Computed values

Crystal & Space group & System & Method & Remark & Result \\
\hline
SrCaAu2Sn2 & P-3m1 & - & PBEsol & without LO-TO splitting & highest zone-center phonon 205 cm⁻¹ \\
FrLuS2 & P6_3/mmc & - & PBEsol & - & lowest optical phonon at the zone centre (negative if imaginary) 35.40 cm⁻¹ \\
Ti2Mo3Si4 & P2_1/c & - & r2SCAN & - & density of states within about 0.4 eV of the Fermi level 0.652 states/eV per atom \\
Ag3Zn4Al2 & C2/m & neutral V_{Zn} center (next to 6 Ag, 2 Al and 4 Zn), simulation box of 36 atoms & r2SCAN & - & density of states within about 0.4 eV of the Fermi level 0.292 states/eV per atom \\
ZrAu & P4/nmm & In substituting for Au, 1 in 16 & r²SCAN+SOC & - & density of states within about 0.4 eV of the Fermi level 0.498 states/eV per atom \\
Co2CuAl3 & P4/mmm & (110) slab, film 4.0 angstroms in thickness & r2SCAN & - & density of states within about 0.2 eV of the Fermi level 0.475 states/eV per atom; largest spin moment on one atom 1.299 μB \\
Sr5As3H & P63/mcm & S substituting for As, 1 in 12 & PBEsol & - & substitution energy -0.51 eV \\
MgCdZnSe3 & Imm2 & - & PBEsol & - & volume 25.5 Å³ per atom \\
wurtzite-stannite Cu2CdSiS4 & - & Sb_{Si} center, 1 out of 4 & LDA & doubtful: it includes the strain energy of another functional's geometry & substitution energy 2.78 eV \\
TiNi9Zn2 & P4/mmm & neutral V_{Ni} center (site 3 of 4), 48-atom cell, μ_i = μ_i(pure element) & r2SCAN & - & formation energy 1.57 eV \\
thallium nickelate (TlNiO3) & Pnma & (100) slab, film 8.0 angstroms in thickness & r2SCAN & - & work function 6.13 eV \\
Ba2Pt3Ga & Pmm2 & Si substituting for Ga, 1 in 4 & r2SCAN & - & lattice constant a 4.268 Å; lattice constant b 4.633 Å; lattice constant c 7.903 Å; mean distance from the doped site to its 3 nearest neighbours 2.320 Å; change in volume per atom -0.552 % \\
MgSn2As2 & R-3m & (11-20) slab, film 6.1 angstroms in thickness & rVV10 & - & electron affinity 4.12 eV \\
In4N3P & P3m1 & - & PBEsol & - & density of states within about 0.4 eV of the Fermi level 0.087 states/eV per atom \\
Cd2SnO4 & Pbam & neutral Sn interstitial, 28-atom cell, from the pure elements & SCAN & doubtful: it includes the strain energy of another functional's geometry & formation energy 5.87 eV \\
RbPbAs & P6_3mc & - & r2SCAN & - & lattice constant a 4.347 Å; lattice constant c 13.06 Å \\